First-principles data

compound, symmetry, system, theory, remark, result
Zr2SnGeO8, "P2/m, no. 10", -, rigid-ion Morse (force field), -, Voigt–Reuss–Hill shear modulus 122.2 GPa; polycrystalline Young's modulus (Hill) 315.8 GPa; max. Γ phonon freq. (computed cell) 930.0 cm⁻¹; ΔH_mix relative to Sn3GeO8 (P2/m) and Zr3GeO8 (P2/m) -0.647 meV atom⁻¹
SnGeSi4N8, Pm, "neutral N vacancy (site 6 of 8), 28-atom cell, from the pure elements", PBEsol, doubtful: it includes the strain energy of another functional's geometry, ΔEf 5.16 eV
Ni, "Fm-3m, no. 225", "substitutional silver dopant (AgNi), 1/27 substitution", PBE, -, density of states within about 0.4 eV of the Fermi energy 1.523 states/eV per atom; DOS spin polarization near EF -71.77 %; total spin moment ms of the cell 16.99 μ_B; maximum site-projected spin moment 0.713 μ_B
Zn2NCl, "P3m1, no. 156", "+2% biaxial strain in the (0001) plane, indexed on the ordered cell", PBE+D3(BJ), -, cell parameter a 3.513 angstrom; c-axis lattice parameter 6.402 angstrom